DFT results

With HSE12s, we obtain for tetragonal YNbO4(101) (d_slab = 9.3 Å) an ionization energy of 6.67 eV. Calculations on the (110) surface of cubic Rb3Bi (Fm-3m) (6.3 Å film) with PBEsol yield an ionization energy of 2.16 eV. With r2SCAN+D3(BJ), we obtain for an ultrathin sheet of TiSn2S2Se4 (C2/m) (2-layer-thick film) an ionization energy of 5.98 eV. With r2SCAN+D3(BJ), we obtain for a sheet of Hf3TiS6Se2 (Cm) (1 layer) an ionization energy of 6.23 eV. With PBEsol, we obtain for MgZn2F6(10-10) (P-31m) (d_slab = 4.4 Å) an ionization energy of 7.77 eV. With PBEsol, we obtain for ordered Sn0.5Ge0.25Si0.25(010) (Ama2) (H-terminated 12.1 Å slab) an ionization energy of 4.24 eV. Calculations on HfMnO4(010) (P2/c) (d_slab = 5.1 Å) with HSE06 (remark: not the ground state) yield an ionization energy of 8.39 eV. With PBEsol, we obtain for GaAl3BAs5(11-20) (R3m) (d_slab = 3.9 Å) an ionization energy of 5.43 eV. With PBEsol, we obtain for MnTiF6(001) (Fm-3m) (d_slab = 15.8 Å) an ionization energy of 6.30 eV. With HSEsol, we obtain for IrSiTe(100) (P2_1/c) (d_slab = 5.8 Å) an ionization energy of 5.73 eV. Calculations on a neutral Sn vacancy (VSn) (site 1 of 2) in a sheet of MgSn3O4 (periodic cell with 32 atoms) with SCAN+rVV10 (remark: doubtful) yield an ionization energy of 5.02 eV. Calculations on ZrRhAs(110) (F-43m) (d_slab = 4.3 Å) with PBEsol yield an ionization energy of 3.90 eV.